methylated amorphous SiO2 with 2.8 Si-CH3/nm² and 1.4 OH/nm² (model of SiOCH), reaction O-H* + AlH3(NMe3) → O-AlH2(NMe3)* + H2 (AlH3(NMe3) = trihydrido(trimethylamine)aluminium), 1.45 nm² surface unit cell, gas-phase pressure of 10 Pa by transition-state theory on HSE06-D3(BJ)//r2SCAN+rVV10 (remark: r2SCAN+rVV10 missed its lab check on sticking probabilities; one patch of a glass that a learned potential made; the slab may have a lower form) → log10(net TOF / s⁻¹) at 150 °C, without competing reactions 3.1, log10(net TOF / s⁻¹) at 250 °C, without competing reactions 2.3, log10(net TOF / s⁻¹) at 350 °C, without competing reactions 1.9, log10(net TOF / s⁻¹) at 450 °C, without competing reactions 1.6